Computed values

Within r²SCAN+rVV10, sodium iodide (100) (Fm$\bar{3}$m) on top of lutetium nitride (100) (Fm$\bar{3}$m) is found to have a separation work of 0.320 J/m², a shortest film–substrate distance of 3.45 Å and an interfacial dipole energy of -0.142 eV.
Within r²SCAN+rVV10, P41212 TeO2(110) on Fm-3m CaF2(111) is found to have a separation work of 0.351 J/m², a shortest film–substrate distance of 2.41 Å and an interfacial dipole energy of -0.700 eV.
P4mm PbTiO3(100) on Pbam PbZrO3(100) was studied in r²SCAN+rVV10, where its separation work equals 1.08 J/m², its shortest film–substrate distance equals 1.95 Å and its interfacial dipole energy equals 0.606 eV.
Gd$_{2}$BiO$_{2}$ (001) (I4/mmm) on top of calcium oxide (100) (Fm$\bar{3}$m) was studied in r²SCAN+rVV10 (remark: this method failed a lab check: work of separation), where its separation work equals 0.352 J/m².
Within r²SCAN+rVV10, yttrium nitride (100) (Fm$\bar{3}$m) on top of tribarium silicate (001) (I4/mcm) is found to have a separation work of 0.858 J/m², a shortest film–substrate distance of 2.14 Å and an interfacial dipole energy of 2.14 eV.
Within r²SCAN+rVV10, titanium (0001) (P6$_{3}$/mmc) on top of magnesium oxide (100) (Fm$\bar{3}$m), coincidence cell 2 (remark: this method failed a lab check: work of separation) is found to have a separation work of 1.35 J/m².
lanthanum indate (001) (Pnma) on top of barium stannate (110) (Pm$\bar{3}$m), coincidence cell 2 was studied in r²SCAN+rVV10, where its separation work equals 2.96 J/m², its shortest film–substrate distance equals 2.07 Å and its interfacial dipole energy equals -0.314 eV.
Within r²SCAN+rVV10, W(110) on MgWO4(010) (wolframite structure) (remark: this method failed a lab check: a work of adhesion's change between two substrates) is found to have an ideal work of separation (W$_{sep}$) of 1.17 J/m², a work of adhesion (capped at twice the metal surface energy) of 1.17 J/m² and a Young–Dupré contact angle of 134 °.
trititanium aluminide (0001) (P6$_{3}$/mmc) on top of boron arsenide (111)A (F$\bar{4}$3m), coincidence cell 3 was studied in r²SCAN+rVV10 (remark: this method failed a lab check: work of separation), where its separation work equals 3.60 J/m².
lithium fluoride (100) (Fm$\bar{3}$m) on top of PdP$_{2}$O$_{6}$ (210) (Pmna) was studied in r²SCAN+rVV10, where its separation work equals 0.252 J/m², its shortest film–substrate distance equals 2.03 Å and its interfacial dipole energy equals -0.180 eV.
cesium fluoride (100) (Fm$\bar{3}$m) on top of Ba$_{5}$Nb$_{4}$O$_{15}$ (0001) (P$\bar{3}$m1) was studied in r²SCAN+rVV10, where its separation work equals 0.643 J/m², its shortest film–substrate distance equals 2.59 Å and its interfacial dipole energy equals -0.686 eV.
indium (110) (I4/mmm) on top of zinc sulfide (110) (F$\bar{4}$3m), coincidence cell 2 was studied in r²SCAN+rVV10 (remark: this method failed a lab check: work of separation), where its separation work equals 0.494 J/m².